First-principles data

crystal  space group  method  remark  result
monoclinic Fe2NiPt3  C2/m, monoclinic  SOGGA11  -  magnetic moment 1.3 μB per atom
orthorhombic Au2Y3  Cmmm, orthorhombic  LDA  doubtful: it includes the strain energy of another functional's geometry  formation energy -0.6 eV/atom